Computed values

r2SCAN run on TaNbRu4Rh2 (space group Pmm2, No. 25), neutral Nb monovacancy (V_Nb), supercell size: 32 atoms finished: average nearest-neighbor outward relaxation at the defect site = -0.070 Å, max. displacement of host atoms = 0.104 Å
r2SCAN run on Y4Rh3Pt (space group P4/mmm, No. 123), neutral Rh monovacancy (V_Rh) (site 3 of 3), supercell size: 32 atoms finished: average nearest-neighbor outward relaxation at the defect site = -0.001 Å, max. displacement of host atoms = 0.007 Å
r2SCAN run on Sn2HgS3 (space group I4/mmm, No. 139), neutral S-on-Sn antisite (S_Sn), supercell size: 30 atoms finished: average nearest-neighbor outward relaxation at the defect site = 0.076 Å, max. displacement of host atoms = 0.409 Å
r2SCAN run on Ba2AlTaO6 (space group Fm-3m, No. 225), neutral O monovacancy (V_O), supercell size: 40 atoms finished: average nearest-neighbor outward relaxation at the defect site = 0.039 Å, max. displacement of host atoms = 0.060 Å
r2SCAN run on MgLa4Zn (space group P4/mmm), neutral Mg-on-Zn antisite, 24-atom cell finished: average nearest-neighbor outward relaxation at the defect site = 0.092 Å, max. displacement of host atoms = 0.092 Å
r2SCAN run on In8P5As2Sb (space group Amm2, No. 38), neutral P monovacancy (V_P) (site 1 of 2), supercell size: 32 atoms finished: average nearest-neighbor outward relaxation at the defect site = -0.169 Å, max. displacement of host atoms = 0.218 Å
r2SCAN run on Sc4Al3N7 (space group Cm, No. 8), neutral Sc monovacancy (V_Sc) (site 1 of 4), supercell size: 42 atoms finished: average nearest-neighbor outward relaxation at the defect site = 0.128 Å, max. displacement of host atoms = 0.196 Å
r2SCAN run on Sr5InAl8 (space group R-3m), neutral In-on-Sr antisite (18-fold site), 28-atom cell finished: average nearest-neighbor outward relaxation at the defect site = 0.006 Å, max. displacement of host atoms = 0.190 Å
r2SCAN run on Au2Cu4Sn5Bi (space group P3m1, No. 156), neutral Cu monovacancy (V_Cu) (next to 3 Bi, 2 Cu and 3 Sn), supercell size: 36 atoms finished: average nearest-neighbor outward relaxation at the defect site = -0.062 Å, max. displacement of host atoms = 0.122 Å
PBEsol run on UNi4Sn (space group F-43m), neutral Ni-on-Sn antisite, 24-atom cell finished: average nearest-neighbor outward relaxation at the defect site = -0.063 Å, max. displacement of host atoms = 0.228 Å
r2SCAN run on YNi2Ga (space group P63/mmc), neutral Ni-on-Y antisite, 32-atom cell finished: average nearest-neighbor outward relaxation at the defect site = -0.092 Å, max. displacement of host atoms = 0.311 Å
r2SCAN run on In4GaBAs6 (space group P1, No. 1), neutral Ga-on-In antisite (Ga_In) (site 1 of 4), supercell size: 36 atoms finished: average nearest-neighbor outward relaxation at the defect site = -0.139 Å, max. displacement of host atoms = 0.151 Å
r2SCAN run on InGa2AlAs4 (space group Pmm2, No. 25), neutral Ga monovacancy (V_Ga) (site 3 of 3), supercell size: 32 atoms finished: average nearest-neighbor outward relaxation at the defect site = -0.140 Å, max. displacement of host atoms = 0.246 Å
PBEsol run on Sn8Ge2S9Se (space group P1, No. 1), neutral Se-on-S antisite (Se_S) (site 2 of 9), supercell size: 40 atoms finished: average nearest-neighbor outward relaxation at the defect site = 0.057 Å, max. displacement of host atoms = 0.103 Å
r2SCAN run on Ba2MgAu4Si3 (space group P-4m2, No. 115), neutral Mg-on-Si antisite (Mg_Si) (4-fold site), supercell size: 40 atoms finished: average nearest-neighbor outward relaxation at the defect site = 0.149 Å, max. displacement of host atoms = 0.149 Å
r2SCAN run on In4Ga3As4Sb3 (space group Cm, No. 8), neutral In monovacancy (V_In) (next to 3 As and 1 Sb), supercell size: 42 atoms finished: average nearest-neighbor outward relaxation at the defect site = -0.674 Å, max. displacement of host atoms = 2.444 Å
r2SCAN run on In3Ga3S8 (space group Imm2, No. 44), neutral S monovacancy (V_S) (site 4 of 4), supercell size: 28 atoms finished: average nearest-neighbor outward relaxation at the defect site = -0.390 Å, max. displacement of host atoms = 0.723 Å
r2SCAN run on La4Zr3O12 (space group R-3, No. 148), neutral La-on-Zr antisite (La_Zr) (site 2 of 2), supercell size: 38 atoms finished: average nearest-neighbor outward relaxation at the defect site = 0.187 Å, max. displacement of host atoms = 0.367 Å
r2SCAN run on ScZr3Rh12 (space group P4/mmm, No. 123), neutral Zr-on-Rh antisite (Zr_Rh) (site 4 of 5), supercell size: 32 atoms finished: average nearest-neighbor outward relaxation at the defect site = 0.072 Å, max. displacement of host atoms = 0.274 Å
r2SCAN run on SrCaCuGe2Si (space group Fmmm, No. 69), neutral Ca-on-Sr antisite (Ca_Sr), supercell size: 24 atoms finished: average nearest-neighbor outward relaxation at the defect site = -0.026 Å, max. displacement of host atoms = 0.033 Å
r2SCAN run on Zn-kapellasite (H6Cu3ZnO6Cl2), neutral Zn-on-Cu antisite (Zn_Cu), supercell size: 36 atoms finished: average nearest-neighbor outward relaxation at the defect site = 0.070 Å, max. displacement of host atoms = 0.179 Å
r2SCAN run on Cu2SiSe4 (space group I-42m), neutral Cu vacancy, 35-atom cell finished: average nearest-neighbor outward relaxation at the defect site = -0.083 Å, max. displacement of host atoms = 0.086 Å
r2SCAN run on Cs2ZnSi (space group Cmcm, No. 63), neutral Cs monovacancy (V_Cs), supercell size: 32 atoms finished: average nearest-neighbor outward relaxation at the defect site = -0.071 Å, max. displacement of host atoms = 0.619 Å
r2SCAN run on Fe6CoSi (space group P4/mmm, No. 123), neutral Co monovacancy (V_Co), supercell size: 32 atoms finished: average nearest-neighbor outward relaxation at the defect site = -0.070 Å, max. displacement of host atoms = 0.070 Å